Simulation summary

Task: estimate the DFT-r2SCAN result for Ba₃Zr₂TiO₉ (space group P4/mmm) (-0.5% [110] uniaxial strain).
Answer: average strain perpendicular to the loading direction 0.122 %

Q: What does DFT-PBEsol give for Zr₃Cu₄Ge₂ (space group P6̄2m) (-1% [11̄00] uniaxial strain)?
A: The average strain perpendicular to the loading direction is 0.310 %.

Task: estimate the DFT-r2SCAN result for NaBaZrBiO₆ (space group P4/nmm) (-0.5% [110] uniaxial strain).
Answer: average strain perpendicular to the loading direction 0.096 %

Q: What does DFT-PBE give for delafossite copper indium oxide (space group R3̄m) (-3% [0001] uniaxial strain)?
A: The average strain perpendicular to the loading direction is 1.290 %.

Task: estimate the PBE+D3(BJ) result for Bi₂SbTe₃ (space group P3m1) (+2.4% [11̄00] uniaxial strain).
Answer: average strain perpendicular to the loading direction -0.785 %

Q: What does DFT-PBE give for SnGe₃Si₈ (space group P3m1) (+2% [0001] uniaxial strain)?
A: The average strain perpendicular to the loading direction is -0.336 %.

Q: What does DFT-PBE give for InGaS₃ (space group R3̄) (+0.75% [0001] uniaxial strain)?
A: The average strain perpendicular to the loading direction is -0.174 %.

Task: estimate the DFT-PBE result for wurtzite indium arsenide (-1% [11̄00] uniaxial strain).
Answer: average strain perpendicular to the loading direction 0.278 %

Q: What does DFT-PBEsol give for Pt3IrAl4 (space group R3) (+2% uniaxial strain along [0001])?
A: The average strain perpendicular to the loading direction is -0.673 %.

Q: What does DFT-r2SCAN give for Hg (space group P6/mmm) (+1.6% uniaxial strain along [0001])?
A: The average strain perpendicular to the loading direction is -0.342 %.

Task: estimate the DFT-r2SCAN result for MgFBr (space group P6₃/mmc) (+2.4% [11̄00] uniaxial strain).
Answer: average strain perpendicular to the loading direction -1.123 %

Q: What does DFT-PBE give for NaBaIn₂GaP₄ (space group P4̄2m) (-3% [001] uniaxial strain)?
A: The average strain perpendicular to the loading direction is 0.964 %.